Simulation summary

Calculations on Ta2Co2Al [P4/mbm] (+1.5% biaxial strain in the (001) plane) with MS-B86bl yield a computed band gap E_g of 0.0 eV.
Calculations on Au2Ba4AsP [P2/m, No. 10] with PBEsol yield a volume of 35 A^3/atom.
Calculations on Ni3Mn3Fe [R3m, No. 160] (on the lattice of FePt3Ni3) with BEEF-vdW yield a computed band gap E_g of 0.0 eV.
Calculations on Nb3KRb2O9 [P3m1, No. 156] (at 12 GPa) with mBJ yield a computed minimum direct band gap of 3.119 eV.
With rSCAN, we obtain for dipotassium disulfide [P6_3/mmc, No. 194] (started as wurtzite) (remark: doubtful: it includes the strain energy of another functional's geometry) an energy per atom referenced to the P-62m structure of 769.8 meV/atom.
With HSE06, we obtain for Al2La6NO [Fm-3m, No. 225] (-3% biaxial strain in the (110) plane) (remark: doubtful) a near-Fermi-level density of states (DOS, window half-width ≈ 0.2 eV) of 0.368 states/eV per atom.
Calculations on Pd2Co3Fe3 [P4mm, No. 99] (at 12 GPa) with MACE-MPA-0 (machine-learned potential) yield a volume of 12 A^3/atom.
Calculations on MoTiZr2N4 [P2/m, No. 10] (+1.5% biaxial strain in the (100) plane) with r2SCAN yield a near-Fermi-level density of states (DOS, window half-width ≈ 0.2 eV) of 0.312 states/eV per atom, an E(ε) − E(0) of 6.855 meV/atom and an average of the two in-plane principal stresses (tension taken as positive) of 6.956 GPa.